First-principles data

| formula | space group | case | method | result |
|---|---|---|---|---|
| 2H-carborundum | P6$_3$mc | (0001) in-plane biaxial strain of +0.5% | Tersoff (force field) | energy relative to the unstrained cell 0.948 meV/atom; mean in-plane stress, positive in tension 2.984 GPa |
| ScIn$_2$GaO$_6$ | R3 | (10$\bar{1}$0) in-plane biaxial strain of -1.5% | SevenNet-l3i5 (machine-learned potential) | energy relative to the unstrained cell 4.145 meV/atom; mean in-plane stress, positive in tension -3.687 GPa |
| Li4NbO4 | I4/m | +1.5% uniaxial strain along [100] | MACE-MPA-0 (machine-learned potential) | energy relative to the unstrained cell 0.513 meV/atom; uniaxial stress, positive in tension 0.988 GPa |
| Zn$_2$InAl$_3$O$_8$ | Cm | (100) in-plane biaxial strain of -3% | PBE | energy relative to the unstrained cell 22.45 meV/atom; mean in-plane stress, positive in tension -11.45 GPa |